HSE06 run on BeCdSe2 (space group Pmn21), (100) surface, 9.7 Å film finished: ionization energy = 6.4 eV
HISS+SOC run on SrBaSi (space group Pnma, No. 62), (100) surface, 16.8 Å film finished: ionization energy = 2.0 eV
r2SCAN run on In4RbI5 (space group I4/m, No. 87), (110) surface, 7.7 Å film finished: ionization energy = 5.4 eV
LDA run on Bi2Sb2Te3 (space group R-3m, No. 166), (11-20) surface, 8.7 Å film finished: ionization energy = 4.6 eV
WC run on Zn2CdO3 (space group I-4m2, No. 119), (100) surface, 6.6 Å film finished: ionization energy = 5.3 eV
HSE12s run on RhAgRb2Cl6 (space group Fm-3m, No. 225), (110) surface, 14.0 Å film finished: ionization energy = 7.4 eV
PBEsol run on ZnCd2Se3 (space group P3m1, No. 156), (11-20) surface, 6.3 Å film finished: ionization energy = 5.7 eV
HSE06 run on ordered Cd0.2Zn0.8S0.4Se0.6 (space group R3m, No. 160), (11-20) surface, 6.0 Å film finished: ionization energy = 6.4 eV
HISS run on ordered BaS0.25Se0.75 (space group R-3m, No. 166), (11-20) surface, 4.6 Å film finished: ionization energy = 5.0 eV
optPBE-vdW run on NbVO5 (space group P4/nmm), (100) surface, 6.8 Å film finished: ionization energy = 7.9 eV
r2SCAN run on InNa5S4 (space group P21/m, No. 11), (001) surface, 15.6 Å film finished: ionization energy = 4.4 eV
TM run on InHBr (space group C2/m), (010) surface, 13.1 Å film finished: ionization energy = 5.4 eV